Simulation summary

With DFT (r2SCAN), we obtain for the SrZnPF (100) surface (space group P4/nmm) (terminated by SrZnPF over SrZnPF) a shift of the outer Sr atoms toward the vacuum, relative to the slab midplane of -0.17 angstrom, a shift of the outer Zn atoms toward the vacuum, relative to the slab midplane of -0.26 angstrom, a shift of the outer P atoms toward the vacuum, relative to the slab midplane of 0.03 angstrom and a shift of the outer F atoms toward the vacuum, relative to the slab midplane of 0.14 angstrom.